Simulation summary

La3CI5 in P-1 was studied in HSE06, where its calculated band gap equals 0.55 eV.